DFT results

AsF5 (I4/m); PBE+D3(BJ) (remark: without LO-TO splitting); highest optical phonon frequency at Γ 733 1/cm
Fe2PtNi5 (Pmmm), on the lattice of Fe2CoNi5; PBE; electronic DOS in a window of about ±0.2 eV centered on the Fermi energy 0.789 states/eV per atom; spin polarization near E$_F$ -57.36 %; highest spin magnetic moment among all atomic sites 2.889 μ_B
Ga$_2$InN$_3$ (P6$_3$mc), +3% uniaxial strain along [11-20]; r2SCAN; average volume per atom 13.0 Å³/atom
BaCaTi2O6 (P4mm), under biaxial strain of -2% in the (001) plane; rigid-ion Morse (force field) (remark: doubtful: it relaxed to a cell whose proportions differ from the given one's by over 8%); E$_{strain}$ 8.114 meV atom⁻¹; average in-plane stress (σ$_{xx}$ + σ$_{yy}$)/2 (tensile > 0) -5.541 GPa